Calculated properties

At the DD-PBE0 on HSE06 geometries level, the complex formed by a silicon vacancy and a tin dopant on a germanium site in zinc-blende SiGe (an ordered alloy, charge +1, spin 1/2, about Cs symmetry, nucleus: Si with 4 Ge at 2.40 Å, 6.09 Å from the atom with the most spin, mean of 2 alike) (remark: sensitive to the k-mesh) shows a Voronoi spin population of the atom of 0.014 electrons.

At the ωB97X-D3(BJ) level, the transition state of the gas-phase reaction HfCpCl3 + cyclo[OSiH2OSiH2OSiH2] → Hf(OSiH2OSiH2OSiH2(cyclo[CHCHCHCHCH]))Cl3 (singlet path; second reactant: a molecular model of a siloxane ring of three Si; surface modeled: silica) (remark: another of the model's groups binds in the highest saddle, which may lie too low) shows a Mayer bond order for the Hf-C bond being cleaved of 0.75, a Mayer bond order for the Si-O bond being cleaved of 0.73 and a Mayer bond order of the forming Hf-O bond of 0.48.